Calculated properties

Q: What does r²SCAN+rVV10 give for the 237Np Mössbauer spectrum of Na3AgNp2Te6 (C2/m)?
A: The Np Mössbauer isomer shift with respect to NpAl2 is 4 mm/s.